Simulation summary

Calculations on an O atom (bonded to 2 In and 1 Ga; to 2 In, 1 Ga and 1 Zn without the defect; 3.26 Å from the defect) at interstitial H (charge -1; as a hydroxyl; nearest metals Zn at 2.3 Å, Ga at 2.3 Å, In at 2.6 Å, In at 2.8 Å and In at 2.8 Å) in amorphous InGaZnO₄ with a low mass density of 4.75 g cm⁻³ with DFT-r2SCAN (remark: such values missed their lab check; a learned potential made the glass; it may ionize in a larger cell; metals trap two of the electrons, and in HSE06 such forms are almost never as stable as charge +1; includes a lasting rearrangement of the glass; the sign means little, as η is near 1) yield a quadrupole coupling C_Q of ¹⁷O of -4.58 MHz and a field-gradient asymmetry η of 0.90.